Computed values

r2SCAN gives tin incorporated on the zirconium sublattice in ZrGe2O6 (C2/c, #15) (1 in 4) a calculated widest gap near the Fermi level of 4.230 eV and a calculated gap between filled and empty levels of 4.230 eV.

TM gives a neutral yttrium antisite on the scandium site (site 2 of 2) in InSc4Y2N7 (C2/m, #12) (42-atom cell) a calculated widest gap near the Fermi level of 0.552 eV and a calculated gap between filled and empty levels of 0.552 eV.

r2SCAN predicts that Sr substituting for La (13-fold site) in La6CoTe2 (P31m) (1 in 18) (remark: doubtful: the cells may differ in a second way, such as a distortion that only some of them made, so their differences needn't come from the stated change) has a lattice constant a of 8.817 Å, a lattice constant c of 4.095 Å, a mean distance from the doped site to its 13 nearest neighbours of 3.780 Å and a change in volume per atom of 1.129 %.

GAM predicts that ScRbTe2 (P6_3/mmc, #194) has a mean electronic relative permittivity of 8.164 and a long-wavelength refractive index (mean over directions) of 2.857.

HSEsol gives a (100) slab of PbAu2Y2 (P4_2/mnm, #136) (15.9 Å film) a work function of 3.57 eV.

r2SCAN predicts that a neutral cobalt self-interstitial in Al3NiPtCoZr3 (P3, #143) (27-atom cell) has a largest shift of a host atom of 0.460 Å.

revTPSS predicts that Mn3NbTiHf (I4/mmm, #139) has a density of states within about 0.4 eV of the Fermi level of 0.851 states/eV per atom, a spin polarisation near the Fermi level of -38.28 % and a largest spin moment on one atom of 1.718 μB.

HSE06 predicts that a (100) slab of RuNiCaGe2 (I-4m2, #119) (4.0 Å film) (remark: doubtful: it includes the strain energy of another functional's geometry) has a surface energy of 1.48 J/m².